DFT results

YFeIrSi₂ (I4̄m2, no. 119), (001) plane strained biaxially by +1%
functional: r2SCAN
strain along the (001) plane normal: -0.710 %

trirutile Ta₂VO₆, (001) plane strained biaxially by +3%
functional: r2SCAN
remark: not the ground state
strain along the (001) plane normal: -1.924 %

UWN₄ (P4/mmm, no. 123), (001) plane strained biaxially by +0.5%
functional: r2SCAN
strain along the (001) plane normal: -0.238 %

mawsonite (Cu₆Fe₂SnS₈), (001) plane strained biaxially by -1.5%
functional: r2SCAN
remark: not the ground state
strain along the (001) plane normal: 1.776 %

SnPbSeTe (P4/nmm, no. 129), (001) plane strained biaxially by -0.75%
functional: rev-vdW-DF2
strain along the (001) plane normal: 0.046 %

Nb4VRh5 (P4/mmm), +0.75% biaxial strain in the (001) plane
functional: r2SCAN
strain along the (001) plane normal: -0.667 %

GdScSi (I4/mmm), +4.5% biaxial strain in the (001) plane
functional: PBEsol
strain along the (001) plane normal: -2.032 %

PtNi4 (I4/m), +1.6% biaxial strain in the (001) plane
functional: PBEsol
strain along the (001) plane normal: -2.060 %

Ni₂Cu₂Al₃ (I4mm, no. 107), (001) plane strained biaxially by -2.4%
functional: r2SCAN
strain along the (001) plane normal: 3.724 %

WOBr4 (I4), -0.75% biaxial strain in the (001) plane
functional: r²SCAN+rVV10
strain along the (001) plane normal: 0.201 %

tetragonal SrSnO3 (I4/mcm), -1.5% biaxial strain in the (001) plane
functional: HSE06
strain along the (001) plane normal: 1.083 %

tetragonal cesium tin tribromide, (001) plane strained biaxially by +1.5%
functional: HSE06
strain along the (001) plane normal: -0.749 %

NbAlMo₆ (P4/mmm, no. 123), (001) plane strained biaxially by +1.5%
functional: r2SCAN
strain along the (001) plane normal: -1.425 %

VCrPt6 (P4/mmm), -0.75% biaxial strain in the (001) plane
functional: r2SCAN
strain along the (001) plane normal: 0.763 %

GdBi₂O₄Cl (P4/mmm, no. 123), (001) plane strained biaxially by -3%
functional: PBEsol
strain along the (001) plane normal: 2.347 %

T-yttrium niobate, (001) plane strained biaxially by -2%
functional: r2SCAN
strain along the (001) plane normal: 1.388 %

TiAl3-type Pd₃In (I4/mmm, no. 139), (001) plane strained biaxially by -1%
functional: r2SCAN
strain along the (001) plane normal: 1.527 %

V5MnFe4 (P4/mmm), -1.5% biaxial strain in the (001) plane
functional: PBEsol
strain along the (001) plane normal: 1.963 %

Ag₄WO₅ (I4/m, no. 87), (001) plane strained biaxially by -1%
functional: r2SCAN
strain along the (001) plane normal: 0.461 %